- Al1 Ir1 Mn1 V1 (space group No. 216): r²SCAN small-sphere absorption in water over the 400–700 nm range 6.3 μm²/μm³, small-sphere absorption in water over the 700–1350 nm range 0.85 μm²/μm³
- Au4SnSb3 (space group Pm-3m): r²SCAN average Bader volume per Au atom 24.3 Å^3, average Bader volume per Sn atom 20.5 Å^3, average Bader volume per Sb atom 22.5 Å^3